We ran SevenNet-l3i5 (machine-learned potential) on the (101) surface of NiRu (P4/mmm) (17.0 Å film) and found that its surface energy is 1.88 J/m².
We ran r2SCAN on a (100)-oriented surface of BaZrO₃ (I4/mcm) (11.9 Å thick) and found that its surface energy is 1.32 J/m².
When a (112̄0)-oriented surface of FeSb (P6₃/mmc) (6.0 Å thick) is calculated with PET-OMat-S (machine-learned potential), the surface energy is 1.12 J/m².
When a (010)-oriented surface of Ta₂Mo₃ (Fmmm) (6.9 Å thick) is calculated with r2SCAN (remark: doubtful: it includes the strain energy of another functional's geometry), the surface energy is 2.91 J/m².
We ran rigid-ion Morse (force field) on the (010) surface of GeSiO4 (Cmmm) (15.3 Å film) and found that its surface energy is 1.89 J/m².
When the (11-20) surface of AgCoO2 (R-3m) (4.3 Å film) is calculated with LDA (remark: doubtful: it includes the strain energy of another functional's geometry), the surface energy is 1.85 J/m².
When a (110)-oriented surface of TiZrCN (P4/mmm) (9.0 Å thick) is calculated with r2SCAN, the surface energy is 1.30 J/m².
We ran PBEsol on a (0001)-oriented surface of low quartz (SiO₂) (9.1 Å thick) and found that its surface energy is 2.38 J/m². Measurements on SiO2 (quartz, P3121) find a mean surface energy of 0.78 J/m² (powder).